Calculated properties

rev-vdW-DF2 run on Hf2Ru3Sn in No. 164 (remark: doubtful: the gap is so narrow that the bands may be inverted) finished: electron effective mass = 0.25 m_e
r2SCAN meta-GGA run on GaInNa2Se4 in No. 82 finished: electron effective mass = 0.24 m_e
r2SCAN meta-GGA run on ordered Sc0.625In0.375N in No. 166 finished: electron effective mass = 0.64 m_e
AK13 run on Ba4Hf3O12Ti in No. 38 finished: electron effective mass = 2.19 m_e
MS-B86bl run on GaLiNbRh in No. 216 finished: electron effective mass = 0.29 m_e
DFT (PBEsol) run on CuLuS3Sn in No. 11 finished: electron effective mass = 0.44 m_e
MGGAC run on KSeO2Cl in P21/m (remark: doubtful) finished: electron effective mass = 0.52 m_e
DFT-LDA run on In2Al4P3As3 in P3m1 finished: electron effective mass = 0.36 m_e
DFT (PBEsol) run on LaRbSeTe in No. 160 finished: electron effective mass = 0.58 m_e
optB88-vdW run on Ba2AuN in R3m finished: electron effective mass = 0.24 m_e
DFT (PBEsol) run on Ge2O6Ti in No. 162 finished: electron effective mass = 1.25 m_e
DFT (PBEsol) run on AlKS2 in No. 115 finished: electron effective mass = 0.31 m_e